Computed values

[r2SCAN+rVV10] Fd-3m Pd13Te3(111) on Fd-3m TiW(111) [bcc (111)]: work of separation (WoS) = 5.70 J m⁻², minimum distance across the interface d_min = 2.60 angstrom, ΔΦ (Pd₁₃Te₃ relative to TiW) = 1.32 eV
[r2SCAN+rVV10 with HSE06 band edges] phosphorene on ZrS2 (remark: unreliable, as it has next to no gap; this method failed a lab check: barrier for holes): valence band discontinuity ΔE_v (positive if higher in ZrS₂) = -1.49 eV
[r2SCAN+rVV10 with HSE06 band edges] tetragonal NiSi₃P₄(100) covered by fcc Al(100) (remark: this method failed a lab check: a barrier's change between two metals on one substrate): E_c − E_F at the interface = 0.521 eV, E_F − E_v at the interface = 0.391 eV
[r2SCAN+rVV10] tetragonal CuInSe₂(101)/α-Cr₂O₃(01-12) interface: work of separation (WoS) = 0.711 J m⁻², minimum distance across the interface d_min = 2.20 angstrom, interface dipole = 0.493 eV
[r2SCAN+rVV10] orthorhombic antiperovskite Sr₃SiO(010)/cubic MgS(100) interface: work of separation (WoS) = 0.828 J m⁻², minimum distance across the interface d_min = 1.93 angstrom, interface dipole = -0.254 eV
[r2SCAN+rVV10] I4/m Zr5Te4(110) on P4/mmm CoPt(001): work of separation (WoS) = 2.26 J m⁻², minimum distance across the interface d_min = 2.59 angstrom, ΔΦ (Zr₅Te₄ relative to CoPt) = -1.67 eV
[r2SCAN+rVV10 with HSE06 band edges] pyrochlore Gd₂Ti₂O₇(100) covered by C49 ZrSi₂(010) (remark: this method failed a lab check: a barrier's change between two metals on one substrate; 4f levels left out): E_c − E_F at the interface = 0.424 eV, E_F − E_v at the interface = 4.07 eV
[r2SCAN with HSE06's edges] Sc-Mg-Ga compound Sc₂MgGa₂ (space group P4/mbm, #127), partner: GaN(10-10), face: (2 1 1): Φ_Bn on GaN(10−10) (r2SCAN, HSE06 band edges) = 0.77 eV, Schottky barrier height for holes φ_Bp at the GaN(10−10) contact, calculated with r2SCAN and HSE06 band-edge positions = 2.43 eV
[r2SCAN+rVV10 with HSE06 band edges] monolayer MoSSe (Se side down) on Os(10-10) (remark: this method failed a lab check: a barrier's change between two contacts, against spectra): E_c − E_F at the interface = 0.956 eV, E_F − E_v at the interface = 0.991 eV
[r2SCAN+rVV10] orthorhombic SrCaSn(100)/hexagonal LiO(0001) interface: work of separation (WoS) = 3.38 J m⁻², minimum distance across the interface d_min = 2.11 angstrom, interface dipole = 0.978 eV
[r2SCAN+rVV10] fcc Al(111)/β-WP₂(111) interface, fit 4: work of separation (WoS) = 2.17 J m⁻², minimum distance across the interface d_min = 2.29 angstrom, ΔΦ (Al relative to WP₂) = -0.577 eV
[r2SCAN+rVV10] L10 MnPt(110)/TiO₂(112) [I4₁/amd] interface (remark: this method failed a lab check: work of separation): work of separation (WoS) = 1.43 J m⁻²
[r2SCAN+rVV10 with HSE06 band edges] cubic CaO(100) deposited on hexagonal InN(10-10): valence band discontinuity ΔE_v (positive if higher in CaO) = -1.62 eV, conduction band discontinuity ΔE_c (positive if higher in CaO) = 3.01 eV
[r2SCAN+rVV10 with HSE06 band edges] cubic InAs(111)A covered by trigonal Ni₂In₃(0001) (remark: this method failed a lab check: a barrier's change between two metals on one substrate): E_c − E_F at the interface = -0.0472 eV, E_F − E_v at the interface = 0.338 eV
[r2SCAN+rVV10] cubic TiN(100)/tetragonal W₂B(211) interface: work of separation (WoS) = 2.58 J m⁻², minimum distance across the interface d_min = 2.16 angstrom, ΔΦ (TiN relative to W₂B) = -2.15 eV
[r2SCAN+rVV10] Pm-3m LuPd(110) on Fm-3m CaF2(111) (remark: this method failed a lab check: work of separation): work of separation (WoS) = 0.969 J m⁻²
[r2SCAN+rVV10] B2 HoMg(100)/cubic Y₃Al₅O₁₂(100) interface: minimum distance across the interface d_min = 2.10 angstrom, interface dipole = 0.460 eV
[r2SCAN+rVV10] tetragonal YPO₄(110)/cubic Si(111) interface, fit 2: minimum distance across the interface d_min = 1.83 angstrom
[r2SCAN+rVV10] L10 NbIr(100)/fcc Cu(111) interface, fit 2: work of separation (WoS) = 3.88 J m⁻², minimum distance across the interface d_min = 2.42 angstrom, ΔΦ (NbIr relative to Cu) = -0.356 eV
[r2SCAN+rVV10 with HSE06 band edges] cubic RuSi(100) deposited on trigonal GeO₂(10-11): valence band discontinuity ΔE_v (positive if higher in RuSi) = 3.93 eV, conduction band discontinuity ΔE_c (positive if higher in RuSi) = -0.810 eV
[DFT (r2SCAN)] hafnium gallium carbide (Hf₄GaC₂) (space group Cmcm, #63): magnetic moment = 0.0 μ_B/atom
[r2SCAN+rVV10] fcc Rh(110)/orthorhombic YAlO₃(001) interface: minimum distance across the interface d_min = 2.01 angstrom, interface dipole = -0.123 eV
[r2SCAN+rVV10] cubic HfC(100)/monoclinic Ba₃As₁₄(010) interface, fit 2: minimum distance across the interface d_min = 1.92 angstrom, interface dipole = -0.359 eV
[r2SCAN+rVV10] fcc Pt(110)/trigonal CaZn₂P₂(0001) interface (remark: this method failed a lab check: work of separation): work of separation (WoS) = 2.74 J m⁻²